DFT results

compound	symmetry	case	experimental value	theory	remark	heat of formation [eV atom⁻¹]
Sc2HfZn6	P6/mmm	-	-	HSE06	doubtful: it includes the strain energy of another functional's geometry	-0.31
Ta2MoN3	P-62m	-	-	LDA	doubtful: it includes the strain energy of another functional's geometry	-1.28
Ti6CuTe2	P-62m	-	-	LDA	doubtful: it includes the strain energy of another functional's geometry	-0.40
Pt2In3	P-3m1	-	-	PBEsol	-	-0.49
ZrPt2Se4Te2	Cm	-	-	optB88-vdW	doubtful: it includes the strain energy of another functional's geometry	-0.60
Ta4Co5	I4/mmm	-	-	HSE06	doubtful: it includes the strain energy of another functional's geometry	0.20
Cu3AgHg2Si2S8	P1	-	-	HSE06	-	-0.49
Ti3CrN4	R-3m	-	-	PBEsol	-	-1.58
ZnO	I4cm	-	ZnO (wurtzite, P63mc): formation enthalpy -1.816 eV/atom (298.15 K)	LDA	doubtful: it includes the strain energy of another functional's geometry	-1.54
ordered In0.5Al0.5Se	Pnma	-	-	r2SCAN+rVV10	-	-0.72
V3Pd6Cu2Ag	Cmmm	-	-	r²SCAN	-	-0.17
Ba2Pt6GaAs	R-3m	-	-	r²SCAN	-	-0.78
Ni3Ti-type TiPt3	-	-	-	r2SCAN+D3(BJ)-ATM+SOC	-	-0.90
Ca2ScPd3	P4/mmm	-	-	r2SCAN+SOC	-	-0.76
NbMo2S2Se4	Cm	two-dimensional structure, layer number N = 1	-	HSE06+D3(BJ)	doubtful: it includes the strain energy of another functional's geometry	-0.74
Mn5Co2	C2/c	-	-	SOGGA	doubtful: it includes the strain energy of another functional's geometry	-0.07
TaNb2HfO8	Pmmm	-	-	PBEsol	-	-2.86
Rh2Co3Ni	P3m1	-	-	r²SCAN	doubtful: it includes the strain energy of another functional's geometry	0.05
ScTi2Sb	Cmcm	-	-	PET-MAD-S 1.6 (machine-learned potential)	-	-0.63
Hf2TaSe3Te3	Cm	two-dimensional structure, layer number N = 1	-	r2SCAN+D3(BJ)	-	-0.93
Zr4I4BrCl3	P1	-	-	rVV10	-	-1.45
HgZn2S3	P2_1	-	-	r2SCAN+D3(BJ)	-	-0.75
HfZrTaTe4Se2	Cm	-	-	HSE06+D3(BJ)	-	-0.96
Pt3Cu4	C2/m	-	-	r2SCAN+SOC	doubtful: it includes the strain energy of another functional's geometry	-0.12
AlGa5P2As4	C2/m	-	-	SevenNet-l3i5 (machine-learned potential)	-	-0.10
Be2Zn2CdSSe4	Imm2	-	-	mBEEF	doubtful: it includes the strain energy of another functional's geometry	-0.78
Mg2Lu Laves phase	-	-	-	MS-B86bl	doubtful: it includes the strain energy of another functional's geometry	-0.02
ordered Ga0.2Al0.8P0.8As0.2	Cm	-	-	PBEsol+D3	doubtful: it includes the strain energy of another functional's geometry	-0.51
ordered BaGaAlSe3.5S0.5	Cm	-	-	PET-OMAD-S+D3(BJ) (machine-learned potential)	-	-1.18
Y5PtTe4	I4/mmm	-	-	HSE06	doubtful: it includes the strain energy of another functional's geometry	-1.49
In2SiS2Se	P-1	-	-	SCAN	doubtful: it includes the strain energy of another functional's geometry	-0.55
K2SrZn2S4	C2/m	-	-	PET-OMat-S (machine-learned potential)	-	-1.24